Simulation summary

formula  symmetry  system  theory  remark  result
TlCuHfSe3  Cmcm  -  hybrid DFT (HSE06)  -  highest principal lattice thermal conductivity at 300 K from the Peierls–Boltzmann equation with the HSE06 hybrid functional 1.13 W/mK
Sr2GaNbO6  I4/m  -  hybrid DFT (HSE06)  -  highest principal lattice thermal conductivity at 300 K from the Peierls–Boltzmann equation with the HSE06 hybrid functional 4.51 W/mK
Y4CuTe3  R-3m  temperature: 300  hybrid DFT (HSE06)  without scattering by electrons; metallic, and in good metals electrons carry most of the heat; the lattice part leaves out scattering by electrons, so may be too high  highest principal lattice thermal conductivity at 300 K from the Peierls–Boltzmann equation with the HSE06 hybrid functional 5.37 W/mK; direction-averaged LTC in the isotopically pure limit at 300 K (phonon BTE at the HSE06 level) 5.24 W/mK; lattice thermal conductivity κ_a at 300 K (Boltzmann transport, HSE06 hybrid functional) 5.12 W/mK; b-axis lattice thermal conductivity at 300 K (HSE06, phonon BTE) 5.12 W/mK; lattice part of the thermal conductivity parallel to c at 300 K (Boltzmann transport theory, HSE06 hybrid DFT) 5.37 W/mK
Cu2HgGeTe3S  Cm  temperature: 300  hybrid DFT (HSE06)  k-mesh untested  highest principal lattice thermal conductivity at 300 K from the Peierls–Boltzmann equation with the HSE06 hybrid functional 1.58 W/mK; direction-averaged LTC in the isotopically pure limit at 300 K (phonon BTE at the HSE06 level) 1.50 W/mK; lattice thermal conductivity κ_a at 300 K (Boltzmann transport, HSE06 hybrid functional) 1.55 W/mK; b-axis lattice thermal conductivity at 300 K (HSE06, phonon BTE) 1.55 W/mK; lattice part of the thermal conductivity parallel to c at 300 K (Boltzmann transport theory, HSE06 hybrid DFT) 1.49 W/mK